Computed values

α-cristobalite SiO2(101) at a hydroxyl coverage of 4.9 nm⁻² (one OH per silanol Si), reaction O-H* + SiHMe3 → O-SiMe3* + H2 (first ligand exchange), calculated in a cell of 1.63 square nanometers | transition-state theory on rev-vdW-DF2//r²SCAN+rVV10 (remark: r2SCAN+rVV10 missed its lab check on barriers) | log10 of the first-order rate constant in s⁻¹ for barrier crossing from the adsorbed state at 300 °C -0.9 | log10 of the first-order rate constant in s⁻¹ for barrier crossing from the adsorbed state at 400 °C 1.0
clean m-ZrO2(-111), surface O atom (bonded to 2 Zr, and to Mg of the adsorbate; level with the adsorbate-free surface's top heavy atom) beside intact adsorbed MgCp2, surface coverage 0.75 nm⁻² | r²SCAN on r²SCAN+rVV10 geometries (remark: partly dissociated, with a bond stretched by over 18%) | atoms-in-molecules (AIM) charge on O in the ground state -1.35 e | Bader charge of O with the core hole (hole charge included) -0.82 e